Simulation summary

Task: estimate the PET-MAD-S 1.6 (machine-learned potential) result for a nanosheet of TaAsCl (space group R3m) (1 monolayer) (remark: doubtful: it includes the strain energy of another functional's geometry).
Answer: formation energy -0.6 eV/atom

Q: What does optB86b-vdW give for VNiSi (space group F-43m) (remark: doubtful: it includes the strain energy of another functional's geometry)?
A: The formation energy is -0.3 eV/atom.

Task: estimate the optB88-vdW result for NbSnS3Se (space group Cm) (remark: doubtful: it includes the strain energy of another functional's geometry).
Answer: formation energy -0.8 eV/atom

Task: estimate the DFT-PBE result for CaHgP (space group P-62m).
Answer: formation energy -0.5 eV/atom

Task: estimate the PET-OMat-S (machine-learned potential) result for Ru2CoPtAl4 (space group P4/mmm).
Answer: formation energy -0.8 eV/atom

Q: What does DFT-PBE give for BaSbCl (space group Cc)?
A: The formation energy is -1.1 eV/atom.

Task: estimate the DFT-PBE result for Zn2TiO4 (space group P4122).
Answer: formation energy -2.1 eV/atom
In the lab, it shows a formation enthalpy of -1649.8 kJ/mol (tetragonal, 298 K).

Task: estimate the DFT-PBE result for ordered Sn0.25Si0.25Ge0.5 (space group I212121) (remark: doubtful: it includes the strain energy of another functional's geometry).
Answer: formation energy 0.1 eV/atom

Q: What does DFT (r2SCAN) give for Ti2Zr3N5 (space group Immm) (remark: doubtful: it includes the strain energy of another functional's geometry)?
A: The formation energy is -1.9 eV/atom.

Task: estimate the PET-OMat-S (machine-learned potential) result for GaSn (space group P63/mmc).
Answer: formation energy 0.0 eV/atom

Q: What does MACE-MPA-0 (machine-learned potential) give for HfSnGeSiO8 (space group Imm2)?
A: The formation energy is -2.4 eV/atom.

Q: What does PBE+rVV10L give for NbGe2 (space group P6222) (remark: doubtful: it includes the strain energy of another functional's geometry)?
A: The formation energy is -0.4 eV/atom.
Experimentally, it has a formation enthalpy of -20.8 kcal/mol, or -0.301 eV/atom (298 K).